Calculated properties

| Formula | Symmetry | Theory | Result |
|---|---|---|---|
| BeIr₂Se₄ | Fd3̄m, no. 227 | HSE06 | computed E_g (direct) 1.38 eV |
| Ruddlesden-Popper SrLa₂Al₂O₇ | - | HSE06 | computed E_g (direct) 4.68 eV |
| BaSi4O9 | P-6c2 | HSE06 | computed E_g (direct) 6.40 eV; D_calc 3.80 g cm⁻³; energy relative to the most stable decomposition products 25 meV per atom |
| RbMnP | P4/nmm, no. 129 | HSE06 | computed E_g (direct) 1.94 eV |
| NaLiBrCl | R3m, no. 160 | HSE06 | computed E_g (direct) 5.85 eV |
| Tl₄BaSe₇ | P4/mbm, no. 127 | HSE06 | computed E_g (direct) 1.20 eV; computed E_g^SOC 1.11 eV |
| rock-salt BaTe | Fm3̄m, no. 225 | r2SCAN | computed E_g (direct) 2.36 eV |
| Cu₃TaTe₄ | I4̄c2, no. 120 | HSE06 | computed E_g (direct) 1.25 eV |